We ran r2SCAN on AgAlSiO4 [I-4] and found that its crystallographic density Dx is 3.942 g/cm^3, its average nearest-neighbor distance ⟨dNN⟩ is 1.749 Å, its unit cell dimension a is 4.993 Å, its cell parameter along the c axis is 23.01 Å and its average distance from the Si site to its 4 nearest neighbors is 1.628 Å.
When Ti2Cu3 [I4/mmm] (+1% biaxial strain in the (001) plane, other dimensions held) is calculated with optB88-vdW, the magnetic moment per atom is 0.18 Bohr magnetons per atom.
When Ru2Al3 [I4/mmm] (+1.5% uniaxial strain along [100]) is calculated with SevenNet-l3i5 (machine-learned potential), the E_strain is 0.732 meV atom⁻¹ and the axial stress under uniaxial loading (tensile positive) is 1.067 GPa.
When Hf2Pt3 [Cmcm] is calculated with SOGGA, the heat of formation is -1.10 eV atom⁻¹.
When LuScCu2O2Se2 [P4mm] (-1.5% uniaxial strain along [110]) is calculated with HSE06, the strong-absorption onset (α = 10 μm⁻¹) is 2.946 eV, the reflectance R at λ = 589 nm is 24.51 %, the refractive index at 589 nm is 2.961, the extinction coefficient at 589 nm is 0.000, the refractive index at 193 nm is 3.011 and the extinction coefficient at 193 nm is 1.471.
When Cr3Hf4 [I4/mmm] is calculated with optPBE-vdW (remark: doubtful: it includes the strain energy of another functional's geometry), the heat of formation is 0.18 eV atom⁻¹.
When LaTi2B2 [I4/mmm] is calculated with TM, the heat of formation is -0.13 eV atom⁻¹.
We ran PBEsol on Sc3Ir4Zn [R-3m] and found that its density of electronic states g(E) within roughly 0.2 eV on either side of the Fermi level is 0.365 states/eV per atom.
We ran SCAN+rVV10 on Mg2HfAu2Ga2 [R-3m] and found that its density of electronic states g(E) within roughly 0.2 eV on either side of the Fermi level is 0.342 states/eV per atom.
When C16H24B2P2 [P-1] (at 2 GPa) is calculated with rVV10, the conduction-band effective mass is 2.72 mₑ.
We ran PBE0 on BaCu2S2 [I4/mmm] (+1.5% uniaxial strain along [110], other dimensions held) and found that its computed bandgap energy is 1.64 eV. As measured, unstrained BaCu2S2 (phase not stated) has a band gap of 2.3 eV.
We ran LDA on Pb4SSe2Te [P2/m] (remark: doubtful: it includes the strain energy of another functional's geometry) and found that its heat of formation is -0.45 eV atom⁻¹.
We ran r2SCAN on CaSeO3 [P21/c] (+1.5% biaxial strain in the (010) plane) and found that its atomic volume is 14.6 Å^3/atom.
We ran r2SCAN on Ti3Cr2C2N3 [I4mm] (at 4 GPa) and found that its magnetic moment per atom is 0.51 Bohr magnetons per atom.
We ran r2SCAN on Y3C [R-3m] (at 1 GPa) and found that its density of electronic states g(E) within roughly 0.2 eV on either side of the Fermi level is 1.070 states/eV per atom and its average Fermi velocity is 1.815 10⁵ m/s.
We ran PBEsol on Nb2MoAl [P42/mmc] and found that its heat of formation is -0.12 eV atom⁻¹.